hybrid DFT (HSE06) run on monoclinic zirconia, Ti_Zr–Sc_Zr, charge 0, spin 1/2, about C1 symmetry (remark: a lower, rearranged state exists) finished: total spin population on the O atoms = 1.04 electrons, total spin population on the Sc atoms = -0.01 electrons, total spin population on the Ti atoms = 0.00 electrons, total spin population on the Zr atoms = -0.03 electrons
RPBE ΔSCF on r2SCAN+rVV10 geometries run on (111)-oriented CoSi2 with a bare surface ending in the atomic planes Si, Co, Si, Si atom (bonded to 3 H, and to Co and Si of the surface) of intact adsorbed SiH3, coverage 0.91 per nm² (remark: its lab check passed, but had no case like this) finished: Si 2p3/2 BE (vs. EF, one-point calibration to experiment) = 99.94 eV, Si 2p3/2 binding energy shift relative to the substrate peak = 0.44 eV
CCSD(T)//ωB97X-D3(BJ) run on the gas-phase dissociative ionization e⁻ + InMe3(NHMe2) → InMe3 + HNMe2⁺ + 2 e⁻ (remark: not checked against measurements) finished: 0 K thermochemical limit for the reaction = 9.16 eV
DFT (r2SCAN) run on missing O atom with H added, near the boundary of amorphous Hf0.5Zr0.5O2 on amorphous SiO2, 1.2 Å into the amorphous Hf0.5Zr0.5O2 from interface 1 (remark: one site in one model; a nearby site is lower; a lower state of another sort isn't counted; a lower structure may be missing; the passivant doesn't stay bonded at the defect; includes a wider rearrangement of the stack; not checked against measurements) finished: H binding energy with EF at the valence band edge of a-Hf0.5Zr0.5O2 (free-atom reference, positive = bound) = 5.21 eV, energy released on binding a free H atom, with the Fermi level at mid-gap of amorphous Hf0.5Zr0.5O2 = 3.10 eV
harmonic transition-state theory on optB88-vdW//rev-vdW-DF2 run on the reaction RhH(CO)4* → Rh(CO)4* + H* on Rh(111) precovered with 6.0 NH per nm², 1.01 nm² cell (remark: the same calculation in rev-vdW-DF2 missed its lab check on clean surfaces' barriers; a bond is so stretched that an adsorbate may be little more than its pieces; the layer rearranges into a higher form than its reference, and a lower one may exist; an adsorbed state may be short-lived; it may split as it lands; may be too fast, as any rise to the separated fragments isn't counted) finished: log10 of the forward rate constant in s⁻¹ at 200 °C = 13.0, log10 of the forward rate constant in s⁻¹ at 300 °C = 13.1, log10 of the forward rate constant in s⁻¹ at 400 °C = 13.1
LAK on r2SCAN geometries run on a-InZnO (In:Zn = 1:2), O atom (bonded to 2 In and 2 Zn; 3.29 Å from the defect) at interstitial H (charge -1; as H on metal; nearest metals Zn at 1.6 Å, Zn at 1.7 Å, Zn at 3.2 Å, Zn at 3.2 Å and Zn at 3.2 Å) (remark: such values missed their lab check; a learned potential made the glass; usually not the lowest form at this charge) finished: ¹⁷O quadrupolar coupling constant C_Q = 4.36 MHz
PW6B95-D3(BJ)//ωB97X-D3(BJ) run on gas-phase ligand-exchange reaction MoH(O)2I + SiH4 → MoH2(O)2 + SiH3I (remark: not checked against measurements; the saddle lies below the separated products) finished: enthalpy of activation at 298 K (singlet pathway, from separated reactants) = 73.8 kJ/mol
RPBE on rescaled rev-vdW-DF2 geometries run on substitutional Cu replacing one N atom in the outermost plane of the N-terminated ε-TaN(10-11) surface, Cu relaxes off the site (remark: the same calculation in rev-vdW-DF2 missed its lab check on pure metals; metastable, as the impurity lies lower away from the site) finished: E_sub(Cu_N), references solid Cu and gaseous NH3 − 3/2 H2 = 1.96 eV, E_seg (vs. equivalent site 4.8 Å deep, negative when this site is preferred) = -4.07 eV
DFT (r2SCAN) run on 4H-silicon carbide, Be_C, 4H polytype, charge +2, on the C site with 4 Si at 1.89 Å finished: Bader atomic charge at a single Si site (distance to defect centre: 3.0 Å) = 2.74 e, Bader atomic charge at a single C site (distance to defect centre: 3.1 Å) = -2.68 e, mean QTAIM charge q(C) of 2 atoms 3.2 Å from the centre of the defect = -2.70 e, Bader atomic charge at a single C site (distance to defect centre: 3.3 Å) = -2.72 e, Bader atomic charge at a single C site (distance to defect centre: 3.7 Å) = -2.64 e
CCSD(T)//ωB97X-D3(BJ) run on gas-phase dissociative ionization e⁻ + Nb(NtBu)Br → Nb(NtBu) + Br⁺ + 2 e⁻ (remark: not checked against measurements; some of this molecule's thresholds have a large triples correction) finished: 0 K thermochemical limit for the reaction = 15.80 eV
PBEsol on HSE06 geometries run on 4H-SiC(1-100) with an overlayer of SiO2, interstitial H (charge -1; 5.5 Å into the 4H-SiC from the interface; nearest its centre are H at 0.0 Å, Si at 1.7 Å and Si at 1.8 Å) in a stack (remark: atoms' shifts narrowly missed their lab check; one small model of the interface) finished: mean defect-induced chemical shift of the silicon 2p binding energy (initial state, 4 atoms at 3.6 Å from the defect centre) = -0.42 eV
HSE06 ΔSCF on r2SCAN+rVV10 geometries run on hydroxylated (0001) surface of wurtzite ZnO with 5.6 bridging OH groups per nm², O atom (bonded to H and C, and to Zn of the surface; accepting an H bond from O, donating an H bond to O) of intact adsorbed acetylacetone (enol), coverage 0.92 per nm² (remark: the slab has an unscreened polarization field; the slab's own field lowers the top's lines by roughly 0.2 eV against the substrate's; at best metastable, as a reacted form is lower; a bond of the surface opens) finished: O 1s BE (vs. E_vac of the adsorbate-free surface, one-point calibration to experiment) = 535.50 eV, O 1s binding energy shift relative to the substrate peak = 2.39 eV
ωB97X-D3(BJ) run on gas-phase protolysis Cu(dmap)2 + HI → Cu(dmap)I + Hdmap, Hdmap: 1-dimethylamino-2-propanol, dmap: 1-dimethylamino-2-propoxide finished: Cu-I bond length in the first product (bond formed by the reaction) = 2.44 Å, Mayer bond order of the new Cu-I bond in the first product = 1.02, partial atomic charge (Hirshfeld) on Cu in product 1 = 0.52 e, length of the new hydrogen–oxygen bond in the second reaction product = 0.97 Å, MBO of the newly formed H–O bond in product 2 = 0.96
transition-state theory on HSE06-D3(BJ)//r2SCAN+rVV10 with a CCSD(T) cluster correction run on α-cristobalite SiO2(101) slab terminated by 4.9 single Si–OH groups per nm² of surface, etch step (*O)2GeF2 + HF(g) + H2O(g) → (*O)GeF3 + *OH + H2O(g) (HF breaking the Ge-O back bond, with H2O as the proton's relay; once the site has reacted with 1 HF; Ge in place of the reacting Si atom), 1.63 nm² cell (remark: r2SCAN+rVV10 missed its lab check on barriers; the products lie above the transition state; the saddle may be that of another motion) finished: log10 k (k in s⁻¹, reaction from the adsorbed state, 25 °C) = -3.8, log10 k (k in s⁻¹, reaction from the adsorbed state, 250 °C) = 3.3, log10 k (k in s⁻¹, reaction from the adsorbed state, 600 °C) = 7.2
hybrid DFT (HSE06) run on zinc-blende gallium arsenide, N_i, in its lowest form at each charge finished: charge-state transition level (0/-) referenced to the VBM = 0.92 eV, ∂(ε(0/-1) − E_VBM)/∂P = -3 meV/GPa, rate of change with pressure of EC − ET for the (0/-1) level = 121 meV/GPa
hybrid DFT (HSE06) run on zinc-blende cadmium telluride (F-43m), Cr_Cd (remark: a charge may not be stable; this method missed its lab check) finished: most positive stable charge state = 1 e
hybrid DFT (HSE06) run on HfZrO4 (P21), Zn on Hf's site, an ordered alloy finished: off-center distance of the Zn dopant, charge state +2 = 0.48 Å
DD-PBE0 on r2SCAN geometries run on an extra Co atom in amorphous ZrSiO4, charge 0, mean over cells' lowest sites (remark: not checked against measurements; a learned potential made the glass; charge or spin leaves the guest in some cells) finished: incorporation energy relative to an isolated Co atom = -1.28 eV
r2SCAN ΔSCF on r2SCAN+rVV10 geometries run on bare amorphous Al2O3 substrate, surface Al atom (bonded to 4 O, and to N of the adsorbate; 1.2 Å below the adsorbate-free surface's top heavy atom) beside intact adsorbed pyridine, coverage 0.90 per nm² (remark: one small patch, and a learned potential made the glass; a bond of the surface opens) finished: Al 2p3/2 binding energy shift relative to the substrate peak = 0.37 eV, Al 2p3/2 initial-state shift vs. the substrate line = 0.37 eV, final-state contribution to the Al 2p3/2 core-level shift relative to the substrate peak = 0.00 eV
DFT (r2SCAN) run on 2H-tungsten diselenide, V_W–O_Se, 2H polytype, at the measured lattice, charge -3, Cs symmetry, local vibrational mode: the 2nd highest of 4, an asymmetric W-O-W stretch finished: harmonic wavenumber ν̃ = 466 cm^-1, harmonic vibrational frequency with ¹⁸O substituted for ¹⁶O at the defect O atom = 441 cm^-1
r2SCAN + transition-state theory run on two-H O-vacancy complex in a-InGaZnO4 cooled at 3×10¹² K s⁻¹, mean over sites (remark: a learned potential made the glass; not checked against measurements; in r2SCAN it would probably ionise first at some sites) finished: common logarithm of the jump frequency in s⁻¹ for the lowest-barrier H migration step among metal cations, charge state 0, at 100 °C = 4.6
HSE06 on r2SCAN geometries run on β-Si3N4(0001) with a density of 6.0 nm⁻² Cl and 6.0 nm⁻² NH, recoil ejection of N from the surface, kick along the outward normal to the N atom, which has 3 N-Si bonds to the surface and lies 1.73 Å below the highest atom, 1.50 nm² cell at 0 K (remark: not checked against measurements) finished: energy to remove a neutral N atom to infinity without relaxation = 11.02 eV
BEEF-vdW on rev-vdW-DF2 geometries run on unpassivated tetragonal W2N(001) slab with the β-Mo2N structure, ordered monolayer of the thiol C12H26S (R-SH → RS* + ½ H2, R = dodecyl) (remark: not checked against measurements; the uncoated surface has a lower, rebuilt form; a small difference, which magnifies errors) finished: ΔE_rxn per additional molecule for a coverage change from 3.64 to 5.46 nm⁻² (exothermic if negative) = -2.3 eV
PBEsol on rescaled r2SCAN geometries run on iridium monosilicide (IrSi) (Pnma), V_Si–Ar complex (remark: not checked against measurements; the small cell strains the interstitial, raising its energy) finished: log₁₀(N_vac/N_host) for a trapped Ar fraction of 0.5 at T = 100 °C = -46.9, log₁₀(N_vac/N_host) for a trapped Ar fraction of 0.5 at T = 400 °C = -26.2, log₁₀(N_vac/N_host) for a trapped Ar fraction of 0.5 at T = 800 °C = -16.6